Computed values

| crystal | case | functional | remark | result |
|---|---|---|---|---|
| uncovered (110) face of molybdenum | Pt atom (in C8H13Pt; bonded to 3 C, and to 3 Mo of the surface) of the adsorbed product of the step Pt(MeCp)Me3 → Pt(MeCp)Me2* + Me*, coverage 0.89 × 10¹⁴ cm⁻² | r²SCAN ΔSCF on r²SCAN+rVV10 geometries | its lab check passed, but had no case like this; its calibration, in a metal, may not carry over; the product may have lower forms; less sure for a transition metal in a compound | Pt 4f7/2 BE (vs. EF, one-point calibration to experiment) 72.25 eV |
| uncovered (111) face of platinum | surface Pt atom (bonded to 9 Pt, and to O of the adsorbate; 0.1 Å above the adsorbate-free surface's top heavy atom; one of 5 alike) beside the adsorbed product of the step RuO4 → RuO3* + O*, coverage 0.94 × 10¹⁴ cm⁻² | PBEsol ΔSCF on r²SCAN+rVV10 geometries | its lab check passed, but had no case like this; the program warned about the relaxation's electronic state; the product may have lower forms | Pt 4f7/2 BE (vs. EF, one-point calibration to experiment) 71.23 eV; binding energy offset of the platinum 4f7/2 photoemission peak from the substrate's own peak 0.17 eV |